First-principles data

Compound  System  Method  Remark  Core-level C 1s binding energy (from the vacuum level of the adsorbate-free surface, calibrated to one measured line) [eV]
(101) face of alpha-cristobalite SiO$_2$ carrying 4.9 hydroxyls per square nanometre as single silanols  C atom (in C8H21HfO4; bonded to 2 H, O and C; C-O 1.42 Å, C-C 1.51 Å; one of 3 alike) of reacted Hf(OEt)4 (turned into C8H21HfO4 (with H from the slab, on O)), surface coverage 0.61 nm⁻²  r²SCAN ΔSCF on r²SCAN+rVV10 geometries  its lab check passed, but had no case like this; other products may be lower  291.35